When hafnium-doped wurtzite Al$_{0.75}$Sc$_{0.25}$N (6.25% of the cation sites) with 2.08% compensating cation vacancies ((0001) film, -2% biaxial strain, Al$_{32}$Sc$_{12}$Hf$_3$N$_{48}$ SQS cell, homogeneous polarization switching via the h-BN-like structure) is calculated with DFT (PBEsol) (remark: the same calculation in r2SCAN+rVV10 missed its lab check; real films switch at far lower fields), the forward-switching intrinsic E$_c$, from the steepest gradient of the energy–polarization path is 24.6 MV/cm and the E$_c$,int from the path's maximum slope, backward direction is 24.4 MV/cm.
When polar Pca2₁ Hf$_{0.5}$Zr$_{0.5}$O$_2$ containing Al on 6.25% of cation sites together with compensating O-site vacancies on 1.56% of O sites ((001) film, +1% biaxial strain, Hf$_{15}$Zr$_{15}$Al$_2$O$_{63}$ SQS cell, homogeneous polarization switching via Pbcm with O crossing the cation planes) is calculated with DFT (PBEsol) (remark: the same calculation in r2SCAN+rVV10 missed its lab check; real films switch at far lower fields), the forward-switching intrinsic E$_c$, from the steepest gradient of the energy–polarization path is 18.1 MV/cm and the E$_c$,int from the path's maximum slope, backward direction is 15.4 MV/cm.
When Zn/Zr co-substituted wurtzite AlN with cation-site fractions of 16.7% Zn and 16.7% Zr ((0001) film, +2% biaxial strain, Al$_{32}$Zn$_8$Zr$_8$N$_{48}$ SQS cell, homogeneous polarization switching via the h-BN-like structure) is calculated with DFT (PBEsol) (remark: the same calculation in r2SCAN+rVV10 missed its lab check; real films switch at far lower fields), the forward-switching intrinsic E$_c$, from the steepest gradient of the energy–polarization path is 17.1 MV/cm and the E$_c$,int from the path's maximum slope, backward direction is 16.7 MV/cm.
We ran DFT-LDA on Sn-doped polar orthorhombic HfO$_2$ (Pca2₁) with Sn on 6.25% of cation sites ((111) film, -2% biaxial strain, Hf$_{30}$Sn$_2$O$_{64}$ SQS cell, homogeneous polarization switching via Pbcm with O crossing the cation planes) (remark: the same calculation in r2SCAN+rVV10 missed its lab check; real films switch at far lower fields) and found that its forward-switching intrinsic E$_c$, from the steepest gradient of the energy–polarization path is 19.8 MV/cm and its E$_c$,int from the path's maximum slope, backward direction is 18.4 MV/cm.